In2Se3 (Cc, #9), electron carriers by r2SCAN+SOC -> Seebeck coefficient at 600 K (doping 1e+18 per cm³) -344 μV/K, Seebeck coefficient at 600 K (doping 1e+19 per cm³) -164 μV/K, Seebeck coefficient at 600 K (doping 1e+20 per cm³) -54 μV/K
F2OPd2 (I4_1/amd, #141), electron carriers by r2SCAN+SOC (remark: The undoped crystal's own electrons and holes change the coefficient by 10 μV/K or more up to 10¹⁸ per cm³ at 900 K, and the second set's often at heavier doping and lower temperature too. Those values hang on the gap, and on giving electrons and holes the same relaxation time. r2SCAN usually makes a gap too narrow. HSE06 gives these bands a gap of 2.87 eV) -> Seebeck coefficient at 600 K (doping 1e+18 per cm³) -768 μV/K, Seebeck coefficient at 600 K (doping 1e+19 per cm³) -570 μV/K, Seebeck coefficient at 600 K (doping 1e+20 per cm³) -371 μV/K, Seebeck coefficient at 600 K (doping 1e+21 per cm³) -170 μV/K
C14H10CdN6S2 (P-1, #2), electron carriers by r2SCAN+SOC -> Seebeck coefficient at 600 K (doping 1e+18 per cm³) -707 μV/K, Seebeck coefficient at 600 K (doping 1e+19 per cm³) -509 μV/K, Seebeck coefficient at 600 K (doping 1e+20 per cm³) -309 μV/K, Seebeck coefficient at 600 K (doping 1e+21 per cm³) -102 μV/K
Ca4S5Sn (I4, #79), electron carriers by HSE06+SOC -> Seebeck coefficient at 600 K (doping 1e+18 per cm³) -683 μV/K, Seebeck coefficient at 600 K (doping 1e+19 per cm³) -485 μV/K, Seebeck coefficient at 600 K (doping 1e+20 per cm³) -292 μV/K, Seebeck coefficient at 600 K (doping 1e+21 per cm³) -99 μV/K
AsCa2MgP (Cmc2_1, #36), electron carriers by HSE06+SOC -> Seebeck coefficient at 600 K (doping 1e+18 per cm³) -504 μV/K, Seebeck coefficient at 600 K (doping 1e+19 per cm³) -308 μV/K, Seebeck coefficient at 600 K (doping 1e+20 per cm³) -138 μV/K, Seebeck coefficient at 600 K (doping 1e+21 per cm³) -69 μV/K
Ca3SeS2 (P-3m1), holes by r2SCAN+SOC -> Seebeck coefficient at 600 K (doping 1e+18 per cm³) 584 μV/K, Seebeck coefficient at 600 K (doping 1e+19 per cm³) 388 μV/K, Seebeck coefficient at 600 K (doping 1e+20 per cm³) 210 μV/K, Seebeck coefficient at 600 K (doping 1e+21 per cm³) 82 μV/K
P3Rb2 (Fmmm, #69), valence-band holes by r2SCAN+SOC (remark: The undoped crystal's own electrons and holes change the coefficient by 10 μV/K or more up to 10¹⁸ per cm³ at 900 K, and the second set's often at heavier doping and lower temperature too. Those values hang on the gap, and on giving electrons and holes the same relaxation time. r2SCAN usually makes a gap too narrow. HSE06 gives these bands a gap of 1.35 eV) -> Seebeck coefficient at 600 K (doping 1e+18 per cm³) 576 μV/K, Seebeck coefficient at 600 K (doping 1e+19 per cm³) 379 μV/K, Seebeck coefficient at 600 K (doping 1e+20 per cm³) 194 μV/K, Seebeck coefficient at 600 K (doping 1e+21 per cm³) 65 μV/K
Ca2PtSnO6 (P21/c), holes by r2SCAN+SOC -> Seebeck coefficient at 600 K (doping 1e+18 per cm³) 688 μV/K, Seebeck coefficient at 600 K (doping 1e+19 per cm³) 491 μV/K, Seebeck coefficient at 600 K (doping 1e+20 per cm³) 296 μV/K, Seebeck coefficient at 600 K (doping 1e+21 per cm³) 125 μV/K
Dy2O3 (P-3m1, #164), electron carriers by HSE06 -> Seebeck coefficient at 600 K (doping 1e+18 per cm³) -626 μV/K, Seebeck coefficient at 600 K (doping 1e+19 per cm³) -429 μV/K, Seebeck coefficient at 600 K (doping 1e+20 per cm³) -242 μV/K, Seebeck coefficient at 600 K (doping 1e+21 per cm³) -125 μV/K
Cl2FTb (C2/c, #15), electron carriers by HSE06 -> Seebeck coefficient at 600 K (doping 1e+18 per cm³) -742 μV/K, Seebeck coefficient at 600 K (doping 1e+19 per cm³) -544 μV/K, Seebeck coefficient at 600 K (doping 1e+20 per cm³) -349 μV/K, Seebeck coefficient at 600 K (doping 1e+21 per cm³) -169 μV/K
Ca(BF4)2 (C2/m), electrons by HSE06+SOC -> Seebeck coefficient at 600 K (doping 1e+18 per cm³) -537 μV/K, Seebeck coefficient at 600 K (doping 1e+19 per cm³) -340 μV/K, Seebeck coefficient at 600 K (doping 1e+20 per cm³) -157 μV/K, Seebeck coefficient at 600 K (doping 1e+21 per cm³) -43 μV/K
Mg2Sb2Sr (P-3m1, #164), valence-band holes by HSE06+SOC -> Seebeck coefficient at 600 K (doping 1e+18 per cm³) 522 μV/K, Seebeck coefficient at 600 K (doping 1e+19 per cm³) 326 μV/K, Seebeck coefficient at 600 K (doping 1e+20 per cm³) 149 μV/K, Seebeck coefficient at 600 K (doping 1e+21 per cm³) 47 μV/K
AsGaOSr (P6_3mc, #186), electron carriers by r2SCAN+SOC -> Seebeck coefficient at 600 K (doping 1e+18 per cm³) -451 μV/K, Seebeck coefficient at 600 K (doping 1e+19 per cm³) -262 μV/K, Seebeck coefficient at 600 K (doping 1e+20 per cm³) -103 μV/K
Ba2O7Ta2 (Cmcm, #63), valence-band holes by r2SCAN+SOC -> Seebeck coefficient at 600 K (doping 1e+18 per cm³) 778 μV/K, Seebeck coefficient at 600 K (doping 1e+19 per cm³) 580 μV/K, Seebeck coefficient at 600 K (doping 1e+20 per cm³) 383 μV/K, Seebeck coefficient at 600 K (doping 1e+21 per cm³) 200 μV/K
O2ScTeY (P2_1/m, #11), valence-band holes by r2SCAN+SOC -> Seebeck coefficient at 600 K (doping 1e+18 per cm³) 598 μV/K, Seebeck coefficient at 600 K (doping 1e+19 per cm³) 401 μV/K, Seebeck coefficient at 600 K (doping 1e+20 per cm³) 211 μV/K, Seebeck coefficient at 600 K (doping 1e+21 per cm³) 53 μV/K
α-AgGaO2 (R-3m), holes by HSE06+SOC -> Seebeck coefficient at 600 K (doping 1e+18 per cm³) 777 μV/K, Seebeck coefficient at 600 K (doping 1e+19 per cm³) 579 μV/K, Seebeck coefficient at 600 K (doping 1e+20 per cm³) 381 μV/K, Seebeck coefficient at 600 K (doping 1e+21 per cm³) 189 μV/K
Cs2HgO2 (I4/mmm, #139), electron carriers by r2SCAN+SOC -> Seebeck coefficient at 600 K (doping 1e+18 per cm³) -739 μV/K, Seebeck coefficient at 600 K (doping 1e+19 per cm³) -541 μV/K, Seebeck coefficient at 600 K (doping 1e+20 per cm³) -345 μV/K, Seebeck coefficient at 600 K (doping 1e+21 per cm³) -166 μV/K
AuI3Rb (C2/m, #12), electron carriers by HSE06+SOC -> Seebeck coefficient at 600 K (doping 1e+18 per cm³) -528 μV/K, Seebeck coefficient at 600 K (doping 1e+19 per cm³) -331 μV/K, Seebeck coefficient at 600 K (doping 1e+20 per cm³) -138 μV/K, Seebeck coefficient at 600 K (doping 1e+21 per cm³) -38 μV/K
CaSnO3 (Cmcm), holes by r2SCAN+SOC -> Seebeck coefficient at 600 K (doping 1e+18 per cm³) 862 μV/K, Seebeck coefficient at 600 K (doping 1e+19 per cm³) 664 μV/K, Seebeck coefficient at 600 K (doping 1e+20 per cm³) 466 μV/K, Seebeck coefficient at 600 K (doping 1e+21 per cm³) 268 μV/K
As2Cd2Sr (P-3m1, #164), electron carriers by HSE06+SOC -> Seebeck coefficient at 600 K (doping 1e+18 per cm³) -311 μV/K, Seebeck coefficient at 600 K (doping 1e+19 per cm³) -164 μV/K, Seebeck coefficient at 600 K (doping 1e+20 per cm³) -84 μV/K
Mg2PtSi (P63/mmc), electrons by HSE06+SOC -> Seebeck coefficient at 600 K (doping 1e+18 per cm³) 2 μV/K, Seebeck coefficient at 600 K (doping 1e+19 per cm³) 2 μV/K, Seebeck coefficient at 600 K (doping 1e+20 per cm³) 2 μV/K, Seebeck coefficient at 600 K (doping 1e+21 per cm³) 1 μV/K
F4Sn (I4/mmm, #139), valence-band holes by HSE06+SOC -> Seebeck coefficient at 600 K (doping 1e+18 per cm³) 880 μV/K, Seebeck coefficient at 600 K (doping 1e+19 per cm³) 681 μV/K, Seebeck coefficient at 600 K (doping 1e+20 per cm³) 483 μV/K, Seebeck coefficient at 600 K (doping 1e+21 per cm³) 289 μV/K
α-Si3N4 (P31c), holes by r2SCAN+SOC -> Seebeck coefficient at 600 K (doping 1e+18 per cm³) 704 μV/K, Seebeck coefficient at 600 K (doping 1e+19 per cm³) 505 μV/K, Seebeck coefficient at 600 K (doping 1e+20 per cm³) 305 μV/K, Seebeck coefficient at 600 K (doping 1e+21 per cm³) 93 μV/K
Yb3PbO (Pm-3m), holes by r2SCAN+SOC (remark: The undoped crystal's own electrons and holes change the coefficient by 10 μV/K or more up to 10²¹ per cm³ at 300 K, up to 10²¹ at 600 K and up to 10²¹ at 900 K, and the second set's often at heavier doping and lower temperature too. Those values, of which some even have their sign reversed, hang on the overlap, and on giving electrons and holes the same relaxation time. r2SCAN can close a real gap; The holes are so heavy that they may hop rather than move in bands, which the calculation assumes) -> Seebeck coefficient at 600 K (doping 1e+18 per cm³) -82 μV/K, Seebeck coefficient at 600 K (doping 1e+19 per cm³) -82 μV/K, Seebeck coefficient at 600 K (doping 1e+20 per cm³) -83 μV/K, Seebeck coefficient at 600 K (doping 1e+21 per cm³) -87 μV/K
Ca2BiVO6 (Cmc21), holes by HSE06+SOC -> Seebeck coefficient at 600 K (doping 1e+18 per cm³) 751 μV/K, Seebeck coefficient at 600 K (doping 1e+19 per cm³) 552 μV/K, Seebeck coefficient at 600 K (doping 1e+20 per cm³) 353 μV/K, Seebeck coefficient at 600 K (doping 1e+21 per cm³) 151 μV/K
VO(PO4) (P4/n), electrons by HSE06+SOC (remark: The electrons are so heavy that they may hop rather than move in bands, which the calculation assumes) -> Seebeck coefficient at 600 K (doping 1e+18 per cm³) -837 μV/K, Seebeck coefficient at 600 K (doping 1e+19 per cm³) -639 μV/K, Seebeck coefficient at 600 K (doping 1e+20 per cm³) -440 μV/K, Seebeck coefficient at 600 K (doping 1e+21 per cm³) -244 μV/K
K2O2 (Cmce), holes by r2SCAN+SOC (remark: The holes are so heavy that they may hop rather than move in bands, which the calculation assumes) -> Seebeck coefficient at 600 K (doping 1e+18 per cm³) 887 μV/K, Seebeck coefficient at 600 K (doping 1e+19 per cm³) 688 μV/K, Seebeck coefficient at 600 K (doping 1e+20 per cm³) 490 μV/K, Seebeck coefficient at 600 K (doping 1e+21 per cm³) 292 μV/K
SrYCuTe2S (Cmcm), holes by r2SCAN+SOC (remark: The undoped crystal's own electrons and holes change the coefficient by 10 μV/K or more up to 10¹⁸ per cm³ at 900 K, and the second set's often at heavier doping and lower temperature too. Those values hang on the gap, and on giving electrons and holes the same relaxation time. r2SCAN usually makes a gap too narrow. HSE06 gives these bands a gap of 1.04 eV) -> Seebeck coefficient at 600 K (doping 1e+18 per cm³) 553 μV/K, Seebeck coefficient at 600 K (doping 1e+19 per cm³) 361 μV/K, Seebeck coefficient at 600 K (doping 1e+20 per cm³) 188 μV/K, Seebeck coefficient at 600 K (doping 1e+21 per cm³) 60 μV/K
BiKP2S6 (P2_1, #4), electron carriers by HSE06+SOC -> Seebeck coefficient at 600 K (doping 1e+18 per cm³) -696 μV/K, Seebeck coefficient at 600 K (doping 1e+19 per cm³) -497 μV/K, Seebeck coefficient at 600 K (doping 1e+20 per cm³) -298 μV/K, Seebeck coefficient at 600 K (doping 1e+21 per cm³) -94 μV/K
HNaO8P2Zn2 (P-1, #2), electron carriers by r2SCAN+SOC -> Seebeck coefficient at 600 K (doping 1e+18 per cm³) -498 μV/K, Seebeck coefficient at 600 K (doping 1e+19 per cm³) -302 μV/K, Seebeck coefficient at 600 K (doping 1e+20 per cm³) -128 μV/K
Ba2BiSbZn (Cmc2_1, #36), valence-band holes by r2SCAN+SOC (remark: The undoped crystal's own electrons and holes change the coefficient by 10 μV/K or more up to 10¹⁸ per cm³ at 300 K, up to 10¹⁹ at 600 K and up to 10¹⁹ at 900 K, and the second set's often at heavier doping and lower temperature too. Those values, of which some even have their sign reversed, hang on the gap, and on giving electrons and holes the same relaxation time. r2SCAN usually makes a gap too narrow. HSE06 gives these bands a gap of 0.25 eV) -> Seebeck coefficient at 600 K (doping 1e+18 per cm³) 20 μV/K, Seebeck coefficient at 600 K (doping 1e+19 per cm³) 225 μV/K, Seebeck coefficient at 600 K (doping 1e+20 per cm³) 130 μV/K, Seebeck coefficient at 600 K (doping 1e+21 per cm³) 33 μV/K
Li3O4Ta (P2/c, #13), electron carriers by HSE06+SOC -> Seebeck coefficient at 600 K (doping 1e+18 per cm³) -722 μV/K, Seebeck coefficient at 600 K (doping 1e+19 per cm³) -525 μV/K, Seebeck coefficient at 600 K (doping 1e+20 per cm³) -331 μV/K, Seebeck coefficient at 600 K (doping 1e+21 per cm³) -157 μV/K